Computed values

CrPd2Au (P4/mmm) was studied in DFT-HSE06 (remark: doubtful: the run may have ended in a false, metastable or unconverged electronic or spin state), where its magnetic moment equals 0.98 μB/atom.
intermetallic Ca2LaGa6 (#191) was studied in DFT-PBEsol (remark: without LO-TO splitting), where its ω_max(Γ) equals 253 cm-1.
The (100) surface plane of Cd2SeTe (#31) (8.9 Å thick film) was studied in TPSS, where its valence band maximum below the vacuum level equals 5.53 eV.
Within DFT-PBEsol, SnGeTe2 (#43) is found to have a V/N of 28.9 A^3/atom.
Within PET-OMat-S (machine-learned potential), a neutral Zr vacancy (14-fold site) in Zr4RhCu3 (R-3m) (32-atom cell, from the pure elements) is found to have a defect formation energy of 1.79 eV.
ScZn3GaO6 (scandium zinc gallium oxide) (#160) was studied in DFT-HSE06, where its theoretical largest gap near EF equals 3.413 eV and its theoretical energy gap between occupied and unoccupied states equals 3.413 eV.
Within DFT-r2SCAN, the (10-11) surface plane of intermetallic Ta5Nb2Ni6 (#166) (8.3 Å thick film) is found to have a specific surface energy of 2.91 J/m².
Within HSE06+D3(BJ), a two-dimensional crystal of HfZrVS6 (hafnium zirconium vanadium sulfide) (#149) (1 monolayer) (remark: doubtful) is found to have an E_vac − E_CBM of 5.96 eV.
Within DFT-r2SCAN, Lu substituting for Ba in Ba2LaRuO6 (barium lanthanum ruthenium oxide) (#2) (12.5% Lu doping) (remark: not the ground state; doubtful: differences from other cells or methods may come from unequal k-meshes, smearings or other settings) is found to have a largest on-site spin moment of 1.772 μB.
Within DFT-r2SCAN, the (100) surface plane of intermetallic PtNi6Zn2 (#12) (11.3 Å thick film) is found to have an average distance from each atom to its closest neighbor of 2.443 Å, a slab thickness between the outermost nuclei of 10.14 Å and a separation of the closest pair of atoms of 2.333 Å.
A neutral interstitial H atom in intermetallic VIr6Rh (#123) (32-site supercell) was studied in DFT-r2SCAN, where its density of electronic states g(E) within roughly 0.4 eV on either side of the Fermi level equals 0.854 states/eV per atom.
intermetallic Ti6MoCo5 (#71) was studied in MACE-MPA-0 (machine-learned potential), where its G_Hill equals 58.12 GPa, its Young's modulus (Voigt–Reuss–Hill average) equals 157.0 GPa, its Voigt-Reuss-Hill Poisson ratio ν_VRH equals 0.350, its polycrystalline P-wave velocity equals 6.055 km s⁻¹, its polycrystalline shear wave velocity equals 2.905 km s⁻¹ and its Debye temperature from elastic constants equals 407.2 K.
The (110) surface plane of intermetallic VW3Cr4 (#123) (6.3 Å thick film) was studied in DFT-PBEsol, where its specific surface energy equals 3.57 J/m².
Experiment gives MnRh (tetragonal CuAu (L1_0) type, P4/mmm) an ordered moment of 2.3 μB (for Mn, 77 K, neutron diffraction). Within DFT-r2SCAN, B2 MnRh is found to have a density of electronic states g(E) within roughly 0.4 eV on either side of the Fermi level of 0.803 states/eV per atom, a spin polarisation of the electronic states near the Fermi level of 62.63 % and a largest on-site spin moment of 3.768 μB.
Within DFT-PBEsol, the (100) surface plane of Sn2SiGe2 (#12) (9.4 Å thick film) is found to have a specific surface energy of 0.63 J/m².
Within OFR2, As substituting for S (4-fold site) in Sc2MnS4 (scandium manganese sulfide) (#12) (1-in-16 replacement) is found to have a total spin moment ms of the cell of 0.969 μB and a largest on-site spin moment of 4.285 μB.
The (010) surface of Ca2PdAu (P21/m) (8.9 Å film) was studied in WC, where its density of electronic states g(E) within roughly 0.2 eV on either side of the Fermi level equals 0.458 states/eV per atom.
Within HISS, zinc tungstate (#14) (remark: doubtful: the cells may differ in a second way, such as a distortion that only some of them made, so their differences needn't come from the stated change) is found to have a theoretical E_gap of 2.74 eV.
The (10-11) surface of Fe4Ni (R-3m) (4.2 Å film) was studied in DFT-r2SCAN, where its vacuum work function equals 4.37 eV.
Co2Al2Ge (cobalt aluminum germanide) (#164) was studied in DFT-HSE06, where its density of electronic states g(E) within roughly 0.4 eV on either side of the Fermi level equals 0.448 states/eV per atom.
A neutral vacancy on the Co sublattice in intermetallic Mg4Co (#87) (60-site supercell) was studied in DFT-r2SCAN, where its density of electronic states g(E) within roughly 0.4 eV on either side of the Fermi level equals 0.438 states/eV per atom, its spin polarisation of the electronic states near the Fermi level equals -30.28 %, its total spin moment ms of the cell equals 11.49 μB and its largest on-site spin moment equals 1.462 μB.
Within WC, In substituting for Co in CsCl-type cobalt monosilicide (12.5% In doping) is found to have a density of electronic states g(E) within roughly 0.4 eV on either side of the Fermi level of 0.768 states/eV per atom and a largest on-site spin moment of 0.000 μB.
Within DFT-r2SCAN, Cs2IrCl4Br2 (#139) is found to have an enthalpy of formation of -1.41 eV/atom.
A slab model of the (10-10) surface of intermetallic Y3Rh2Au3 (roughly 12 angstroms thick, using the ordered phase's crystallographic axes) was studied in DFT (LDA), where its vacuum work function equals 3.72 eV.
A neutral vacancy on the Ge sublattice in Ba2GeBi5 (#107) (32 atoms per supercell, pure elements as reference) was studied in DFT-HSE06 (remark: doubtful: it includes the strain energy of another functional's geometry), where its defect formation energy equals -0.43 eV.
Pb4CdSe3Te2 (#12) was studied in r2SCAN+rVV10, where its theoretical E_gap equals 0.82 eV.
Within r2SCAN+SOC, Bi substituting for Se (next to 3 Zr) in ZrPtSe2Te2 (P3m1) (1 in 8) is found to have a density of electronic states g(E) within roughly 0.4 eV on either side of the Fermi level of 0.230 states/eV per atom.
A neutral Mo vacancy (site 3 of 8) in Mo8P5 (Pm) (26-atom cell, Mo-rich) was studied in DFT-PBEsol, where its defect formation energy equals 1.90 eV.
Experimentally, bulk LaGe (Pnma) has a band gap of 0 eV (metallic, no gap). Within HISS, the (100) surface plane of lanthanum monogermanide (#63) (9.1 Å thick film) is found to have a theoretical E_gap of 0.00 eV.
Within DFT-HSE06, a neutral V-on-Ru antisite in V6RuPd (Pm-3) (32-atom cell) is found to have a density of electronic states g(E) within roughly 0.4 eV on either side of the Fermi level of 0.597 states/eV per atom.
Within DFT (LDA), the (100) surface plane of CaTl2Br4 (calcium thallium bromide) (#12) (12.2 Å thick film) is found to have an E_vac − E_CBM of 3.22 eV.
Within vdW-DF3-opt2, the (110) surface of Mo3Cr (P4/mmm) (6.5 Å film) is found to have a vacuum work function of 4.93 eV.